hydrogenated amorphous silicon carbide (a-SiC:H, 42 at.% H, Si40C44H60 cell), reaction Si-H + H2S → Si-SH + H2 of one molecule with one Si-H bond, at one 1.49 Å bond picked for a low transition state, with the attacked Si bonded to 1 H and 3 C, and the leaving H to 1 Si, at the transition state by r2SCAN+rVV10 (remark: the glass is a bond-switching model) => net Bader charge of the silicon atom under attack 2.68 e, leaving H Bader charge -0.30 e, Bader charge q of the S from the incoming molecule -0.45 e, transferred-H Bader charge 0.13 e
F-doped silicon oxide (SiOF) with 7 at.% F (amorphous Si36F8O68 model), reaction Si-F + H2S → Si-SH + HF of one molecule with one Si-F bond, at one 1.58 Å bond picked for a low transition state, with the attacked Si bonded to 1 F and 3 O, and the leaving F to 1 Si, with the molecule beside it, before it reacts by r2SCAN+rVV10 (remark: the glass is a bond-switching model) => net Bader charge of the silicon atom under attack 3.28 e, leaving F Bader charge -0.85 e, Bader charge q of the S from the incoming molecule 0.07 e, transferred-H Bader charge 0.00 e
organosilicate glass (SiCOH) in porous form (methyl:Si = 2:3, cell formula Si27C18O45H54), reaction Si-O + H2S → Si-SH + H-O of one molecule with one Si-O bond, at the saddle point for breaking one 1.61 Å bond between the attacked Si (bonded to 4 O) and the leaving O (bonded to 2 Si, bond angle 146°), selected for its low transition state by r2SCAN+rVV10 (remark: the glass is a bond-switching model) => net Bader charge of the silicon atom under attack 3.17 e, leaving O Bader charge -1.53 e, Bader charge q of the S from the incoming molecule -0.58 e, transferred-H Bader charge 0.63 e
hydrogenated amorphous silicon carbonitride (SiCN:H) with 21% H (modelled as Si46N32C26H28), reaction Si-C + H2 → Si-H + H-C of one molecule with one Si-C bond, at one 1.9 Å bond picked for a low product, with the attacked Si bonded to 2 N and 2 C, and the leaving C to 3 Si at angles of 110° and 117° to the bond, with the molecule beside it, before it reacts by r2SCAN+rVV10 (remark: the glass is a bond-switching model) => net Bader charge of the silicon atom under attack 2.87 e, leaving C Bader charge -2.46 e, Bader charge on the attacking H atom of the molecule 0.00 e, transferred-H Bader charge -0.03 e
Si2N2O glass, reaction Si-N + HCl → Si-Cl + H-N of one molecule with one Si-N bond, TS, representative 1.76 Å bond, attacked Si with 1 O + 3 N neighbours, leaving N with 3 Si neighbours at 134° and 139° to the bond by r2SCAN+rVV10 (remark: a learned potential made the glass) => net Bader charge of the silicon atom under attack 3.07 e, leaving N Bader charge -2.12 e, Bader charge q of the Cl from the incoming molecule -0.56 e, transferred-H Bader charge 0.42 e
silicon-rich hydrogenated amorphous silicon nitride (SiN:H) with 13% H (modelled as Si52N56H16), reaction Si-N + HCl → Si-Cl + H-N of one molecule with one Si-N bond, at one 1.76 Å bond picked for a low transition state, with the attacked Si bonded to 3 N and 1 Si, and the leaving N to 3 Si at angles of 106° and 117° to the bond, with the molecule beside it, before it reacts by r2SCAN+rVV10 (remark: the glass is a bond-switching model) => net Bader charge of the silicon atom under attack 2.45 e, leaving N Bader charge -2.28 e, Bader charge q of the Cl from the incoming molecule -0.38 e, transferred-H Bader charge 0.34 e
amorphous SiO_x (x = 1.75) in a supercell of composition Si40O70, reaction Si-O + H2 → Si-H + H-O of one molecule with one Si-O bond, encounter complex at a reactive Si–O bond of 1.63 Å, one chosen for a low product, attacked Si bound to 4 O, leaving O bound to 2 Si, angle 139° to the bond by r2SCAN+rVV10 (remark: the glass is a bond-switching model) => net Bader charge of the silicon atom under attack 3.26 e, leaving O Bader charge -1.63 e, Bader charge on the attacking H atom of the molecule 0.01 e, transferred-H Bader charge -0.01 e
amorphous La2Si2O7, reaction Si-O + CH3OH → Si-OCH3 + H-O of one molecule with one Si-O bond, at one 1.66 Å bond picked as typical, with the attacked Si bonded to 4 O, and the leaving O to 2 Si at an angle of 118° to the bond, before the molecule comes by r2SCAN+rVV10 (remark: a learned potential made the glass) => net Bader charge of the silicon atom under attack 3.21 e, leaving O Bader charge -1.65 e
Na2Si2O5 glass, reaction Si-O + HF → Si-F + H-O of one molecule with one Si-O bond, at one 1.57 Å bond picked for a low transition state, with the attacked Si bonded to 4 O, and the leaving O to 1 Si and 3 Na at angles of 99°, 101° and 116° to the bond, before the molecule comes by r2SCAN+rVV10 (remark: a learned potential made the glass) => net Bader charge of the silicon atom under attack 3.24 e, leaving O Bader charge -1.61 e
amorphous Si4O5N2, reaction Si-O + HCl → Si-Cl + H-O of one molecule with one Si-O bond, at one 1.64 Å bond picked for a low transition state and for a low product, with the attacked Si bonded to 3 O and 1 N, and the leaving O to 2 Si at an angle of 94° to the bond, in the product by r2SCAN+rVV10 (remark: a learned potential made the glass) => net Bader charge of the silicon atom under attack 3.14 e, leaving O Bader charge -1.49 e, Bader charge q of the Cl from the incoming molecule -0.75 e, transferred-H Bader charge 0.67 e
organosilicate glass (SiCOH) with CH3/Si = 1/3 (Si30C10O55H30 model), reaction Si-O + HBr → Si-Br + H-O of one molecule with one Si-O bond, at the saddle point for breaking one 1.62 Å bond between the attacked Si (bonded to 4 O) and the leaving O (bonded to 2 Si, bond angle 122°), selected for its low transition state by r2SCAN+rVV10 (remark: the glass is a bond-switching model; the attacked bond doesn't fully break) => net Bader charge of the silicon atom under attack 3.18 e, leaving O Bader charge -1.55 e, Bader charge q of the Br from the incoming molecule -0.63 e, transferred-H Bader charge 0.61 e
amorphous Si28B6P4O75 (BPSG, 3 B : 2 P : 14 Si), reaction Si-O + H2S → Si-SH + H-O of one molecule with one Si-O bond, pristine network before the molecule arrives, at one representative 1.62 Å bond from the attacked Si in its SiO4 unit to the leaving O, which bridges 2 Si at 136° by r2SCAN+rVV10 (remark: the glass is a bond-switching model) => net Bader charge of the silicon atom under attack 3.26 e, leaving O Bader charge -1.63 e
OH-containing amorphous SiO2 (OH/Si molar ratio 1/6, cell composition Si36O75H6), reaction Si-O + CH3OH → Si-OCH3 + H-O of one molecule with one Si-O bond, product structure from scission of a representative 1.61 Å bond in a 156° Si–O–Si bridge, target Si originally bound to 4 O, departing O to 2 Si by r2SCAN+rVV10 (remark: the glass is a bond-switching model) => net Bader charge of the silicon atom under attack 3.26 e, leaving O Bader charge -1.48 e, Bader charge q of the O from the incoming molecule -1.41 e, transferred-H Bader charge 0.67 e
OSG (SiCOH) with one methyl group per Si atom (modeled as Si22C22O33H66), reaction Si-CH3 + H2S → Si-SH + CH4 of one molecule with one Si-CH3 bond, at one 1.84 Å bond picked as typical, with the attacked Si bonded to O at 1.63, O at 1.63, O at 1.63 and C at 1.84 Å, and the leaving C to 3 H and 1 Si at angles of 111°, 111° and 111° to the bond, in the product by r2SCAN+rVV10 (remark: the glass is a bond-switching model) => net Bader charge of the silicon atom under attack 3.14 e, Bader charge q of the S from the incoming molecule -0.70 e
amorphous SiO_x (x = 1.5) in a supercell of composition Si44O66, reaction Si-O + H2 → Si-H + H-O of one molecule with one Si-O bond, at one 1.63 Å bond picked as typical, with the attacked Si bonded to 3 O and 1 Si, and the leaving O to 2 Si at an angle of 146° to the bond, in the product by r2SCAN+rVV10 (remark: the glass is a bond-switching model) => net Bader charge of the silicon atom under attack 2.43 e, leaving O Bader charge -1.48 e, Bader charge on the attacking H atom of the molecule -0.66 e, transferred-H Bader charge 0.67 e
silicon (amorphous, hydrogenated, 10 at.% H, cell formula H12Si108), reaction Si-H + H2S → Si-SH + H2 of one molecule with one Si-H bond, at one 1.49 Å bond picked for a low transition state, with the attacked Si bonded to 1 H and 3 Si, and the leaving H to 1 Si, with the molecule beside it, before it reacts by r2SCAN+rVV10 (remark: a learned potential made the glass) => net Bader charge of the silicon atom under attack 0.67 e, leaving H Bader charge -0.62 e, Bader charge q of the S from the incoming molecule 0.02 e, transferred-H Bader charge -0.01 e
amorphous SiO2 structure of typical density obtained via bond-switching moves, reaction Si-O + HBr → Si-Br + H-O of one molecule with one Si-O bond, pristine network before the molecule arrives, at one representative 1.6 Å bond from the attacked Si in its SiO4 unit to the leaving O, which bridges 2 Si at 155° by r2SCAN+rVV10 (remark: the glass is a bond-switching model) => net Bader charge of the silicon atom under attack 3.26 e, leaving O Bader charge -1.64 e